compound	space group	system	functional	remark	result
MnWO4	P2/c	neutral W vacancy, 24-atom cell, from the pure elements	DFT (PBEsol)	-	formation enthalpy 6.05 eV
intermetallic TaPd	P4/nmm, tetragonal	Bi_Pd, 1 in 16	DFT (r2SCAN)	-	ΔE_sub 2.43 eV
lanthanum gold germanide (LaAu₂Ge₂)	Fmmm, orthorhombic	-	r2SCAN-L	-	DOS near EF (about ±0.4 eV) 0.283 states/eV per atom
MgCdZn2Te4	P3m1	Bi substituting for Te (next to 4 Zn), 1 in 16	BEEF-vdW	-	ΔE_sub 1.81 eV
Sr3MnN3	P63/m	S substituting for N, 1 in 12	hybrid DFT (HSE06)	doubtful: the run may have ended in a false, metastable or unconverged electronic or spin state	DOS near EF (about ±0.4 eV) 0.137 states/eV per atom; spin polarisation of the electronic states near the Fermi level 88.97 %
Y3Rh2AuIn3	P-62m	Cd substituting for In, 5.56% Cd	r2SCAN+SOC	-	DOS near EF (about ±0.4 eV) 0.608 states/eV per atom
pinchite (Hg₅O₄Cl₂)	-	N_O, 1 in 16	DFT (LDA)	-	total spin magnetic moment of the cell 1 μ_B; largest local spin magnetic moment μ_spin 0.865 μ_B
magnesium zirconium titanium oxide (Mg₄ZrTi₃O₁₂)	P1̄, triclinic	-	MACE-MPA-0 (machine-learned potential)	-	bulk modulus K 176 GPa
Mo2WZrS6Te2	Cm	-	HSE06+D3(BJ)	-	theoretical VBM–CBM gap 0.00 eV
RbIO₃ (rubidium iodate)	Pmn2₁, orthorhombic	-	DFT (PBEsol)	doubtful: two programs disagree under PBEsol	formation energy from the elements -1.07 eV atom⁻¹
Ti5CrRh4	P4/mmm	-	DFT (r2SCAN)	-	atomic volume 14.5 Å3/atom
gittinsite (CaZrSi₂O₇)	-	-	DFT (r2SCAN)	-	bulk modulus K 148 GPa
barium copper silicide (BaCuSi)	P6̄m2, hexagonal	(112̄0) face, 8.2 Å film	PET-OMAD-S (machine-learned potential)	-	surface energy per unit area 0.77 J/m²
Nb4InGaB2	P-6m2	Ge substituting for Ga, 1 in 4	hybrid DFT (HSE06)	-	DOS near EF (about ±0.4 eV) 0.269 states/eV per atom
intermetallic TaNbMoRh	F4̄3m, cubic	-	HSE12	-	DOS near EF (about ±0.4 eV) 0.669 states/eV per atom
intermetallic V₃MoRu₁₂	Imm2, orthorhombic	-	DFT (PBEsol)	-	density 11.33 g/cm³; mean nearest-neighbour (NN) spacing 2.588 Å; a 5.401 Å; lattice constant b 8.504 Å; length of lattice vector c 9.332 Å; average bond length from V to its 12 closest atoms 2.657 Å
ZrCuGe	P4/nmm	(001) surface, 20.0 Å film	DFT (r2SCAN)	-	surface energy per unit area 1.96 J/m²
gold copper germanide (Au₅Cu₄Ge)	P4/mmm, tetragonal	-	BEEF-vdW	-	DOS near EF (about ±0.2 eV) 0.301 states/eV per atom
Sc₂Se₂Te	Immm, orthorhombic	-	TM	-	hole effective mass (harmonic mean over directions) 0.250 m₀
rubidium potassium arsenide (RbK₅As₂)	P3m1, trigonal	-	DFT (r2SCAN)	doubtful	hole effective mass (harmonic mean over directions) 1.667 m₀
titanium vanadium nickel silicide (TiV₂NiSi₂)	R3̄m, rhombohedral	neutral Va_Ni, 24-atom cell	hybrid DFT (HSE06)	-	DOS near EF (about ±0.4 eV) 0.649 states/eV per atom
intermetallic NbIrZn	P6̄2m, hexagonal	Ga_Zn, 1 in 9	DFT (r2SCAN)	-	ΔE_sub -0.70 eV
rubidium titanium selenide (RbTiSe₂)	-	film, in (001) orientation,, about 8 Å thick (on the ordered crystal's own axes), with Te for the outermost Se	DFT (r2SCAN)	-	largest local spin magnetic moment μ_spin 0.967 μ_B
scandium osmium germanide (ScOsGe)	P6̄2m, hexagonal	As_Ge (next to 6 Os and 3 Sc), 1 in 9	LAK	-	DOS near EF (about ±0.4 eV) 0.286 states/eV per atom